Formula; Symmetry; System; Method; Result
tetragonal WP; I4₁md; (103) face; r2SCAN; surface energy γ 1.8 J m-2
trigonal BiAl₂Rh₂; P-3m1; -; PET-MAD, harmonic, on a structure that the potential relaxed and DFT didn't; "lowest Γ-point optical phonon frequency from a machine-learned potential (negative if imaginary) 4 cm-1; highest Γ-point phonon frequency without LO-TO splitting (machine-learning potential) 350 cm-1; MLIP-predicted frequency of the softest cell-doubling mode (negative for an unstable mode) 2 cm-1; largest imaginary phonon frequency from a machine-learning potential (given as negative, 0 if none) 0 cm-1; phonon ω_max (MLIP) 402 cm-1; ⟨ω_ph⟩ (ML potential) 197 cm-1"